{"formula": "HexSH adsorbed on bare θ-TaN(0001), ending in Ta", "case": "coverage 1.12 per nm², intact", "xc": "vdW-DF2", "remark": "the surface is metastable, as it has a lower form; at best metastable, as a reacted form is lower in r2SCAN+rVV10", "shortest bond length between an S atom of the adsorbate and an Ta atom of the surface [Å]": 2.54}
{"formula": "first transition state in the aqueous cleavage of the Si-O bond of Si(CH3)(OH)2-OSiH3 (a cluster model of a low-k organosilicate) by NH2OH (by its O)", "case": "3 further explicit waters, etchant at 1 mol/L, associative path; at this point: Si-O forms", "xc": "ωB97M-V/SMD//B3LYP-D4", "Wiberg index of the scissile Si–O bond to the leaving group": 0.62, "intrinsic atomic orbital (IAO) charge on the Si center [e]": 1.79, "leaving-oxygen IAO charge [e]": -1.03, "WBI(Si–O, forming)": 0.23}
{"formula": "α-quartz SiO2", "sg": "P3221", "case": "B on Si's site next to a vacancy of O, net spin 0 μB at charge +1 and 1 μB at charge 0, in a metastable form at charge +1", "xc": "HISS", "remark": "this method missed its lab check", "ε(+/0) − Ev [eV]": 4.38, "Ec − ε(+/0) [eV]": 4.60}
{"formula": "InGaZnO4", "sg": "P2/m", "case": "Sb_{Ga}, cation-ordered cell, M = 1 μB at charge +1, M = 0 μB at charge 0", "xc": "DFT (r2SCAN)", "remark": "one charge is never the lowest (negative U); such energies were too low in their lab check", "vertical photoionization energy for electron emission from charge state 0 [eV]": 1.22, "vertical emission energy for radiative capture of a hole by the defect in charge state 0 [eV]": 0.58}
{"formula": "product complex of the gas-phase reaction Hf(CH3O)(MeCp)2(CH3) + Si(NH2)4 → Hf(NHSi(NH2)3)(MeCp)2(CH3) + CH3OH", "case": "singlet; second reactant: a molecular model of an amino group; surface modeled: silicon nitride", "xc": "PW6B95-D3(BJ)//ωB97X-D3(BJ)", "remark": "not checked against measurements", "298 K enthalpy referenced to the isolated reactants [kJ/mol]": 21.2}
{"formula": "NiAl(100) slab with one Pt atom substituted at the Ni site 4.3 Å below its Al-terminated surface", "xc": "rev-vdW-DF2", "perpendicular height of platinum measured from the outermost atoms of the clean surface [Å]": -4.26, "off-centre displacement of the platinum atom [Å]": 0.05, "distance from the platinum atom to its nearest aluminum neighbor [Å]": 2.57, "distance from the platinum atom to its nearest nickel neighbor [Å]": 2.88, "Bader net atomic charge Q(Pt) [e]": -2.74, "Δr_max (host atoms) [Å]": 0.14}
{"formula": "surface step CH3CH* + O* → CH3C* + OH* on the (211) face of iridium", "xc": "harmonic transition-state theory on optB88-vdW//rev-vdW-DF2", "remark": "the same calculation in rev-vdW-DF2 missed its lab check on barriers", "log10 k_fwd (s⁻¹ per site, unit coverages) at 200 °C": -5.2, "log10 k_fwd (s⁻¹ per site, unit coverages) at 300 °C": -2.1, "log10 k_fwd (s⁻¹ per site, unit coverages) at 400 °C": 0.1, "base-10 logarithm of the per-site reverse rate constant in s⁻¹ at 300 °C and unit coverages": -3.7}
{"formula": "wurtzite AlN alloyed with La at 16.7% of cation sites, where La-containing and La-free basal cation planes alternate", "case": "Al40La8N48 supercell, cell shape and volume relaxed to zero stress", "xc": "DFT (PBEsol)", "longitudinal bulk acoustic wave velocity along the c axis, open circuit [km s⁻¹]": 8.61}